1. LiBa2GaP2Se (space group I-4m2): r²SCAN V/N 24.1 Å3/atom
2. ordered CsRb1.5Na0.5TaO4 (space group R3): PBE0 computed band gap E_g 5.47 eV
3. Lu2BC2 (space group I4/mmm): GGA-PBEsol net spin moment 0.00 μ_B/atom
4. CdMnAlF7 (space group P21/m): r2SCAN+U net spin moment 0.00 μ_B/atom
5. MgNiPt2O6 (space group R3), temperature: 300: Boltzmann equation in r2SCAN+U (remark: without scattering by spins) κ_l,avg at room temperature from r²SCAN+U 20.9 W m-1 K-1, κ_lat along the lowest-conductivity axis (T = 300 K, BTE, r²SCAN+U) 14.10 W m-1 K-1, lattice thermal conductivity anisotropy κ_max/κ_min at room temperature (r2SCAN+U, BTE) 1.72
6. Sc2GaSi (space group Amm2): r²SCAN ΔH_f -0.79 eV atom⁻¹
7. Sc4Si7 (space group P-6m2): r²SCAN V/N 16.9 Å3/atom
8. DyLuZn2Ga2 (space group P3m1): r²SCAN r2SCAN electron-phonon resistivity at room temperature in the lowest-resistivity direction 12.86 μΩ cm, resistivity ratio of the least conductive to the most conductive direction at the r2SCAN level 3.86, ρ_ph(77 K) from Ziman's formula with r2SCAN 2.87 μΩ cm, phonon-limited temperature coefficient of resistivity α (r2SCAN, 300 K) 0.357 % per K, electron transport lifetime τ_tr at room temperature (Drude model, r2SCAN) 39.3 fs, plasma energy ħω_p (r2SCAN) 2.70 eV
9. (001) ordered Mg0.5Zn0.5Sb2 surface (space group P41): r²SCAN surface energy γ 0.31 J/m²
10. GaO (space group Pbca), carriers: electrons: full matrix elements in PBEsol, on HSE06's bands full-matrix-element electron mobility 240 cm²/(V s)
11. Zr3Al2SiC5 (space group P63mc): r2SCAN+rVV10, for the best-conducting or the mean polarisation (remark: above a zero of ε1 at 1.21 eV that is too damped to count) lowest plasmon energy ħω_p (highest-conductivity or averaged polarization) 20.44 eV
12. MgRu2Ir3 (space group P4mm): r²SCAN V/N 14.3 Å3/atom
13. KCd2GaTe4 (space group I-42m): HSE06+D3 net spin moment 0.00 μ_B/atom
14. MgTa7O12 (space group R3): GGA-PBEsol elastic shear modulus 65 GPa, Young modulus 170 GPa
15. InCr(BO3)2 (space group R-3): Boltzmann equation in r2SCAN+U (remark: without scattering by spins) lattice thermal conductivity anisotropy κ_max/κ_min at room temperature (r2SCAN+U, BTE) 1.20, κ_lat along the lowest-conductivity axis (T = 300 K, BTE, r²SCAN+U) 18.71 W m-1 K-1, κ_l,avg at room temperature from r²SCAN+U 21.1 W m-1 K-1
16. Cs5AlO4 (space group C2/c): r²SCAN ΔH_f -1.75 eV atom⁻¹
17. griceite (LiF): r²SCAN high-frequency dielectric constant 1.99, min. optical phonon freq. (Γ point) 319 1/cm, highest optical phonon frequency for q → 0 including the nonanalytic term 659 1/cm, average frequency ω_avg of the polar lattice vibrations 319 1/cm; vs experiment: electronic permittivity = 1.9 (from n squared)
18. Gd6AlRu2N9 (space group Immm): a learned potential, on a structure that the potential relaxed and DFT didn't equilibrium volume V_0 from ML force field relaxation only (no DFT relaxation) 13.31 Å3/atom, ΔE_f with both energy and relaxation from an ML potential instead of DFT -1.241 eV atom⁻¹, MLIP energy above competing phases (MLIP-relaxed structure, no DFT relaxation) 137 meV atom⁻¹
19. ordered Ge1.5Si0.5Te3 (space group P1): HSE computed minimum direct energy gap 1.80 eV
20. Ba4Ir6O19 (space group I23): r²SCAN incompressibility 122 GPa
21. CsYO2 (space group R-3m): HSE computed minimum direct energy gap 4.20 eV, computed electronic band gap E_g with SOC included 3.99 eV
22. Ba2PtTe (space group Fm-3m), temperature: 600, bands: hse06, carriers: electrons, doping: 19: strained cells' stresses (r2SCAN+rVV10) P-wave modulus (AMSET input) 62 GPa
23. Y5Ge6 (space group Cmmm): r2SCAN, for the best-conducting or the mean polarisation (remark: above a zero of ε1 at 1.54 eV that is too damped to count) lowest plasmon energy ħω_p (highest-conductivity or averaged polarization) 15.20 eV
24. YAlH6 (space group R-3m): r2SCAN with the gap of HSE06, with independent particles optical constant k of the film at 193 nm 1.78, index of refraction of the film at 193 nm 1.84